First-principles data

Q: What does HSE give for RbPbI$_3$ (space group I4/mcm, #140)?
A: The formation energy from the elements is -1.2 eV/atom.

Q: What does GGA-PBEsol give for RhCu$_5$ (space group Cmmm, #65) ([100], [001] shear strain component = +3.6%)?
A: The frequency of the lowest Γ-point optical mode (negative values denote imaginary frequencies) is 145.5 cm⁻¹.

Task: estimate the WC result for Ta$_4$GeSiN$_2$ (space group P-6m2, #187).
Answer: density of states within about 0.2 eV of the Fermi energy 0.412 states/eV per atom

Task: estimate the HSE result for HfTaPt4 (space group Pmmm) (remark: without LO-TO splitting).
Answer: top zone-centre optical mode 184 cm⁻¹

Task: estimate the PET-OMAD-S (machine-learned potential) result for KGaAsH (space group P3m1, #156).
Answer: stiffness matrix element C44 24.82 GPa, ν (Hill average) 0.183, isotropic aggregate V$_P$ 4.332 km s⁻¹, transverse sound velocity v$_t$ of the polycrystalline aggregate 2.699 km s⁻¹ and Debye temperature from elastic wave velocities 320.7 K

Task: estimate the GGA-PBEsol result for PdAlO$_2$ (space group P6$_3$/mmc, #194).
Answer: bulk modulus K 204 GPa

Q: What does GGA-PBEsol give for KNaTl$_2$I$_4$ (space group P2/m, #10) (ε_[100] = -3%, uniaxial)?
A: The computed E$_g$ (direct) is 2.641 eV.

Task: estimate the GGA-PBEsol result for Zr$_7$Au (space group P4/mmm, #123).
Answer: bulk modulus K 107 GPa

Q: What does PET-OMat-S (machine-learned potential) give for Be2SSe (space group P-4m2)?
A: The orientation-averaged phonon thermal conductivity at 300 K is 78.56 W m⁻¹ K⁻¹, the 300 K lattice thermal conductivity (LTC) transverse to the c axis is 85.72 W m⁻¹ K⁻¹, the lattice thermal conductivity parallel to c (300 K) is 64.24 W m⁻¹ K⁻¹ and the average lattice thermal conductivity of the isotopically pure crystal at 300 K is 106.6 W m⁻¹ K⁻¹.

Task: estimate the GGA-PBEsol result for ZrCu2 (space group Cmcm).
Answer: formation energy from the elements 0.0 eV/atom

Q: What does r²SCAN+D3(BJ) give for SSeTe2Zr2 (space group P3m1, no. 156) (-0.5% strain applied along the [11-20] axis)?
A: The density of states within about 0.2 eV of the Fermi energy is 0.135 states/eV per atom, the strain energy is 0.199 meV per atom and the axial stress under uniaxial loading (tensile positive) is -0.426 GPa.

Q: What does r²SCAN+rVV10 give for Hf$_2$CrRh (space group P4/mmm, #123)?
A: The density of states within about 0.2 eV of the Fermi energy is 0.540 states/eV per atom, the avg. Fermi velocity v$_F$ is 3.807 10⁵ m/s, the spin polarisation near the Fermi level is -49.60 % and the maximum local spin moment is 1.754 μB.

Task: estimate the LDA result for Pt$_4$S$_5$Se$_3$ (space group Pm, #6) (remark: doubtful: it includes the strain energy of another functional's geometry).
Answer: formation energy from the elements -0.5 eV/atom

Task: estimate the r²SCAN+SOC result for CuPdAs (space group P4/nmm).
Answer: average volume per atom 15 Å³ per atom

Q: What does OFR2 give for Mg$_6$TiNb$_2$Pb$_3$ (space group C2/m, #12)?
A: The computed band-gap energy is 0.0 eV.

Task: estimate the HSE result for CdZn$_2$Te$_3$ (space group P3m1, #156) (P = 1.5 GPa).
Answer: frequency of the lowest Γ-point optical mode (negative values denote imaginary frequencies) 30.94 cm⁻¹

Task: estimate the r²SCAN result for BaSiCl$_6$ (space group Fm-3m, #225).
Answer: average volume per atom 36 Å³ per atom

Q: What does BLYP give for TiPtCuAl (space group F-43m)?
A: The computed band-gap energy is 0.0 eV.

Task: estimate the GGA-PBEsol result for Sr$_3$S$_2$Se (space group P-3m1, #164).
Answer: stiffness matrix element C13 34.07 GPa, stiffness matrix element C33 82.82 GPa, stiffness matrix element C44 41.44 GPa, ν (Hill average) 0.234, isotropic aggregate V$_P$ 4.812 km s⁻¹ and transverse sound velocity v$_t$ of the polycrystalline aggregate 2.837 km s⁻¹

Q: What does GGA-PBEsol give for Cd3SSeTe (space group Imm2, #44)?
A: The frequency of the lowest Γ-point optical mode (negative values denote imaginary frequencies) is 34.15 cm⁻¹, the orientation-averaged phonon thermal conductivity at 300 K is 4.316 W m⁻¹ K⁻¹ and the average lattice thermal conductivity of the isotopically pure crystal at 300 K is 4.383 W m⁻¹ K⁻¹.

Q: What does GGA-PBEsol give for Y$_2$PdCd (space group P4/mmm, #123)?
A: The frequency of the lowest Γ-point optical mode (negative values denote imaginary frequencies) is 83.57 cm⁻¹.

Q: What does GW (G0W0@r²SCAN) give for YScV$_2$O$_8$ (space group I-4, #82)?
A: The computed band-gap energy is 4.3 eV.

Q: What does AFQMC give for rock-salt GaN (space group Fm-3m)?
A: The cohesive energy E$_c$ is 4.101 eV/atom.
Experimentally, GaN (P63mc) has a cohesive energy of 4.48 eV per atom (printed per chemical bond, four bonds per atom pair).

Task: estimate the HSE result for Ni2MgSb (space group Fm-3m).
Answer: computed band-gap energy 0.0 eV